amorphous oxide of In and Zn in the atomic ratio 1:1, O atom (bonded to 2 In and 2 Zn; 3.21 Å from the defect) at interstitial H (charge +1; as a hydroxyl; nearest metals Zn at 2.5 Å, Zn at 2.5 Å, In at 2.6 Å, Zn at 2.9 Å and Zn at 2.9 Å)
functional: HSE06 on r2SCAN geometries
remark: such values missed their lab check; a learned potential made the glass
¹⁷O QCC (C_Q): 2.69 MHz

amorphous In-Ga-Zn oxide (In:Ga:Zn = 4:1:1), O atom (bonded to 2 In, 1 Ga and 1 Zn at 1.97 to 2.20 Å), defect-free, quenched sample 5
functional: HSE06 on r2SCAN geometries
remark: such values missed their lab check; a learned potential made the glass
¹⁷O QCC (C_Q): 2.82 MHz

a-In–Ga–Zn–O with cation ratio In:Ga:Zn = 10:1:1, O atom (bonded to 4 In at 2.11 to 2.17 Å), defect-free, melt-quenched sample 7
functional: HSE06 on r2SCAN geometries
remark: such values missed their lab check; a learned potential made the glass
¹⁷O QCC (C_Q): -1.15 MHz

a-In–Ga–Zn–O with cation ratio In:Ga:Zn = 3:2:1, O atom (bonded to 2 In and 2 Ga; to 2 In and 1 Ga without the defect; 3.28 Å from the defect) at an O vacancy holding two H (charge 0; as two H on metals; the missing O was bonded to 2 In, 1 Ga and 1 Zn; nearest metals Zn at 1.7 Å, Ga at 2.0 Å, In at 2.8 Å, In at 2.8 Å and In at 3.2 Å)
functional: HSE06 on r2SCAN geometries
remark: such values missed their lab check; a learned potential made the glass; includes a lasting rearrangement of the glass
¹⁷O QCC (C_Q): -1.84 MHz

a-In–Ga–Zn–O with cation ratio In:Ga:Zn = 2:1:3, O atom (bonded to 2 In and 2 Zn; 3.91 Å from the defect) at interstitial H (charge +1; as a hydroxyl; nearest metals Ga at 2.5 Å, In at 2.5 Å, Ga at 2.8 Å, Zn at 2.9 Å and In at 2.9 Å)
functional: r2SCAN meta-GGA
remark: such values missed their lab check; a learned potential made the glass
¹⁷O QCC (C_Q): 2.45 MHz
asymmetry ηQ of the quadrupole coupling tensor: 0.73

low-density non-crystalline InGaZnO4 (mass density 5.24 g/cm³), O atom (bonded to 1 In, 1 Ga and 1 Zn; to 1 In, 1 Ga and 2 Zn without the defect; 2.93 Å from the defect) at an O vacancy with one H 2.8 Å away (charge -1; as H on metal; the missing O was bonded to 2 Ga and 2 Zn; the metals nearest to the vacant site are Ga at 1.5 Å, Ga at 1.6 Å, Zn at 2.5 Å, Zn at 2.8 Å and Ga at 3.6 Å)
functional: HSE06 on r2SCAN geometries
remark: such values missed their lab check; a learned potential made the glass; metals trap two of the electrons, and in HSE06 such forms are almost never as stable as charge +1
¹⁷O QCC (C_Q): 4.54 MHz

amorphous In-Ga-Zn oxide (In:Ga:Zn = 1:2:1), O atom (bonded to 2 Ga and 1 Zn; 3.93 Å from the defect) at interstitial H (charge -1; as a hydroxyl; nearest metals Zn at 2.5 Å, Zn at 2.5 Å, Ga at 2.6 Å, Ga at 2.6 Å and Ga at 2.9 Å)
functional: HSE06 on r2SCAN geometries
remark: such values missed their lab check; a learned potential made the glass; metals trap two of the electrons, and in HSE06 such forms are almost never as stable as charge +1; includes a lasting rearrangement of the glass
¹⁷O QCC (C_Q): 5.89 MHz

amorphous oxide of In and Zn in the atomic ratio 5:1, O atom (bonded to 3 In; 2.90 Å from the defect) at interstitial H (charge -1; as H on metal; nearest metals In at 1.9 Å, In at 1.9 Å, In at 3.2 Å, In at 3.2 Å and In at 3.5 Å)
functional: LAK on r2SCAN geometries
remark: such values missed their lab check; a learned potential made the glass; usually not the lowest form at this charge; includes a lasting rearrangement of the glass
¹⁷O QCC (C_Q): 2.66 MHz

amorphous oxide of Ga and Zn in the atomic ratio 1:1, O atom (bonded to 2 Ga and 1 Zn; 2.93 Å from the defect) at an O vacancy holding one H (charge +1; as H on metal; the missing O was bonded to 1 Ga and 3 Zn; nearest metals Zn at 2.0 Å, Zn at 2.0 Å, Ga at 2.1 Å, Zn at 2.1 Å and Ga at 3.2 Å)
functional: LAK on r2SCAN geometries
remark: such values missed their lab check; a learned potential made the glass
¹⁷O QCC (C_Q): 4.23 MHz

amorphous Ga-Zn oxide (Ga:Zn = 1:2), O atom (bonded to 1 Ga and 3 Zn; 3.55 Å from the defect) at interstitial H (charge +1; as a hydroxyl; nearest metals Ga at 2.4 Å, Zn at 2.5 Å, Zn at 2.6 Å, Zn at 2.8 Å and Ga at 2.9 Å)
functional: r2SCAN meta-GGA
remark: such values missed their lab check; a learned potential made the glass; includes a lasting rearrangement of the glass
¹⁷O QCC (C_Q): 2.67 MHz
asymmetry ηQ of the quadrupole coupling tensor: 0.79

amorphous In-Ga-Zn oxide (In:Ga:Zn = 3:1:1), O atom (bonded to 4 In; 3.97 Å from the defect) at an O vacancy (charge +2; the missing O was bonded to 4 In; nearest metals In at 2.2 Å, In at 2.4 Å, In at 2.5 Å, In at 2.8 Å and Zn at 3.3 Å)
functional: LAK on r2SCAN geometries
remark: such values missed their lab check; a learned potential made the glass; includes a lasting rearrangement of the glass
¹⁷O QCC (C_Q): -1.82 MHz

amorphous oxide of Ga and Zn in the atomic ratio 5:1, O atom (bonded to 3 Ga and 1 Zn; to 3 Ga without the defect; 2.77 Å from the defect) at an O vacancy with one H 2.9 Å away (charge -1; as H on metal; the missing O was bonded to 3 Ga; the metals nearest to the vacant site are Ga at 1.5 Å, Ga at 1.6 Å, Ga at 2.1 Å, Ga at 3.1 Å and Ga at 3.5 Å)
functional: r2SCAN meta-GGA
remark: such values missed their lab check; a learned potential made the glass; metals trap two of the electrons
¹⁷O QCC (C_Q): 4.56 MHz
asymmetry ηQ of the quadrupole coupling tensor: 0.37

amorphous In-Ga oxide (In:Ga = 1:1), O atom (bonded to 3 In and 1 Ga; 3.62 Å from the defect) at interstitial H (charge +1; as a hydroxyl; nearest metals In at 2.7 Å, In at 2.7 Å, In at 2.8 Å, Ga at 3.0 Å and Ga at 3.4 Å)
functional: r2SCAN meta-GGA
remark: such values missed their lab check; a learned potential made the glass
¹⁷O QCC (C_Q): -2.61 MHz
asymmetry ηQ of the quadrupole coupling tensor: 0.74

amorphous oxide of In and Ga in the atomic ratio 2:1, O atom (bonded to 2 In and 1 Ga; 3.52 Å from the defect) at an O vacancy holding one H (charge +1; as H on metal; the missing O was bonded to 3 In and 1 Ga; nearest metals In at 2.2 Å, In at 2.2 Å, In at 2.2 Å, Ga at 2.3 Å and Ga at 4.0 Å)
functional: r2SCAN meta-GGA
remark: such values missed their lab check; a learned potential made the glass
¹⁷O QCC (C_Q): 5.10 MHz
asymmetry ηQ of the quadrupole coupling tensor: 0.16

amorphous oxide of In and Ga in the atomic ratio 1:2, O atom (bonded to 1 In and 2 Ga at 1.86 to 2.11 Å), defect-free, melt-quenched sample 6
functional: HSE06 on r2SCAN geometries
remark: such values missed their lab check; a learned potential made the glass
¹⁷O QCC (C_Q): 5.55 MHz

a-In–Ga–Zn–O with cation ratio In:Ga:Zn = 1:3:2, O atom (bonded to 1 In, 1 Ga and 2 Zn; 2.93 Å from the defect) at an O vacancy (charge 0; the missing O was bonded to 1 In and 2 Ga; nearest metals Ga at 1.6 Å, Ga at 1.8 Å, In at 2.5 Å, Ga at 3.0 Å and Zn at 3.2 Å)
functional: LAK on r2SCAN geometries
remark: such values missed their lab check; a learned potential made the glass; the sign means little, as η is near 1
¹⁷O QCC (C_Q): -2.05 MHz

amorphous Ga2O3, O atom (bonded to 3 Ga at 1.88 to 1.94 Å) (the higher in coupling of 2 such), defect-free, quenched sample 7
functional: r2SCAN meta-GGA
remark: such values missed their lab check; a learned potential made the glass
¹⁷O QCC (C_Q): 6.81 MHz
asymmetry ηQ of the quadrupole coupling tensor: 0.14

amorphous oxide of In and Ga in the atomic ratio 1:5, O atom (bonded to 3 Ga; to 2 Ga without the defect; 2.30 Å from the defect) at an O vacancy holding one H (charge -1; as H on metal; the missing O was bonded to 3 Ga; nearest metals Ga at 1.6 Å, Ga at 1.8 Å, Ga at 2.5 Å, Ga at 3.4 Å and Ga at 3.6 Å)
functional: r2SCAN meta-GGA
remark: such values missed their lab check; a learned potential made the glass; metals trap two of the electrons, and in HSE06 such forms are almost never as stable as charge +1
¹⁷O QCC (C_Q): 5.33 MHz
asymmetry ηQ of the quadrupole coupling tensor: 0.65

a-In–Ga–Zn–O with cation ratio In:Ga:Zn = 1:4:1, O atom (bonded to 2 In and 1 Ga; 3.05 Å from the defect) at interstitial H (charge -1; as a hydroxyl; nearest metals Zn at 2.7 Å, In at 2.7 Å, In at 3.1 Å, Zn at 3.2 Å and Ga at 3.3 Å)
functional: r2SCAN meta-GGA
remark: such values missed their lab check; a learned potential made the glass; metals trap two of the electrons, and in HSE06 such forms are almost never as stable as charge +1
¹⁷O QCC (C_Q): 4.55 MHz
asymmetry ηQ of the quadrupole coupling tensor: 0.13

amorphous Ga-Zn oxide (Ga:Zn = 2:1), O atom (bonded to 3 Ga and 1 Zn; to 2 Ga and 1 Zn without the defect; 3.88 Å from the defect) at interstitial H (charge -1; as a hydroxyl; nearest metals Ga at 2.5 Å, Ga at 2.7 Å, Ga at 3.1 Å, Ga at 3.3 Å and Ga at 3.3 Å)
functional: LAK on r2SCAN geometries
remark: such values missed their lab check; a learned potential made the glass; metals trap two of the electrons; includes a lasting rearrangement of the glass; the sign means little, as η is near 1
¹⁷O QCC (C_Q): 2.94 MHz

In2O3 in the amorphous state, O atom (bonded to 4 In; 3.04 Å from the defect) at an O vacancy (charge 0; the missing O was bonded to 4 In; nearest metals In at 1.9 Å, In at 2.0 Å, In at 2.4 Å, In at 2.5 Å and In at 3.6 Å)
functional: LAK on r2SCAN geometries
remark: such values missed their lab check; a learned potential made the glass; it may ionize in a larger cell
¹⁷O QCC (C_Q): 1.48 MHz

a-In–Ga–Zn–O with cation ratio In:Ga:Zn = 2:1:2, O atom (bonded to 1 In and 2 Zn; 3.87 Å from the defect) at an O vacancy (charge +2; the missing O was bonded to 1 In, 1 Ga and 1 Zn; nearest metals Ga at 1.9 Å, Zn at 2.0 Å, In at 2.6 Å, Ga at 3.3 Å and Ga at 3.3 Å)
functional: HSE06 on r2SCAN geometries
remark: such values missed their lab check; a learned potential made the glass; includes a lasting rearrangement of the glass
¹⁷O QCC (C_Q): 5.95 MHz

amorphous oxide of In and Ga in the atomic ratio 3:1, O atom (bonded to 1 In and 2 Ga at 1.81 to 2.20 Å), defect-free, melt-quenched sample 5
functional: HSE06 on r2SCAN geometries
remark: such values missed their lab check; a learned potential made the glass
¹⁷O QCC (C_Q): 5.68 MHz

a-In–Ga–Zn–O with cation ratio In:Ga:Zn = 1:3:6, O atom (neighbours Ga at 1.84 Å (which has 4 O), Zn at 1.91 Å (4 O), Zn at 2.07 Å (4 O); 2.6 Å from the defect) at interstitial H (charge -1; as H on metal; nearest metals Zn at 1.6 Å, Zn at 1.8 Å, Ga at 2.5 Å, Zn at 3.1 Å and Zn at 3.3 Å)
functional: r2SCAN meta-GGA
remark: such values missed their lab check; a learned potential made the glass; usually not the lowest form at this charge
¹⁷O QCC (C_Q): 4.56 MHz
asymmetry ηQ of the quadrupole coupling tensor: 0.09

a-In–Ga–Zn–O with cation ratio In:Ga:Zn = 3:1:2, O atom (bonded to 2 In and 2 Zn; to 1 In and 3 Zn without the defect; 2.88 Å from the defect) at an O vacancy (charge +2; the missing O was bonded to 2 In, 1 Ga and 1 Zn; nearest metals In at 1.9 Å, Ga at 2.0 Å, In at 2.6 Å, In at 2.9 Å and Zn at 3.2 Å)
functional: r2SCAN meta-GGA
remark: such values missed their lab check; a learned potential made the glass; includes a lasting rearrangement of the glass
¹⁷O QCC (C_Q): -1.90 MHz
asymmetry ηQ of the quadrupole coupling tensor: 0.52

amorphous oxide of In and Zn in the atomic ratio 2:1, O atom (bonded to 4 In; 3.55 Å from the defect) at interstitial H (charge -1; as H on metal; nearest metals In at 1.9 Å, In at 2.0 Å, Zn at 2.9 Å, In at 3.1 Å and In at 3.1 Å)
functional: r2SCAN meta-GGA
remark: such values missed their lab check; a learned potential made the glass; usually not the lowest form at this charge; the sign means little, as η is near 1
¹⁷O QCC (C_Q): 0.63 MHz
asymmetry ηQ of the quadrupole coupling tensor: 0.95